formula	symmetry	functional	result
C6H10Cl6N4Sn	P21/c	r2SCAN+rVV10	hull distance 141 meV/atom; E_coh per atom 4.19 eV/atom; ρ 2.17 g/cm^3; DFT+SOC formation energy -0.476 eV/atom
LaNi8P5	Pmmn	DFT-r2SCAN	Ni–P nearest-neighbor distance 2.15 Å; La–P nearest-neighbor distance 3.07 Å
Li3MgHg2	P-3m1	DFT-r2SCAN	partial DOS of Hg 5d states at E_F per eV and Hg atom 0.007
Ti4CuAlC2	P-6m2	DFT-r2SCAN	C 2p orbital occupancy per atom 3.4; band center ε_2p − E_F of occupied C states -3.46 eV